1. amorphous InGaZnO4 of low density (5.53 g/cm³), O atom (bonded to 1 In, 1 Ga and 1 Zn; 2.76 Å from the defect) at interstitial H (charge -1; as H on metal; nearest metals Zn at 1.6 Å, Zn at 1.7 Å, In at 2.3 Å, Ga at 3.3 Å and Zn at 3.5 Å): HSE06 on r²SCAN geometries (remark: such values missed their lab check; a learned potential made the glass; usually not the lowest form at this charge) ¹⁷O quadrupole coupling C_Q (eQV_zz/h) 6.00 MHz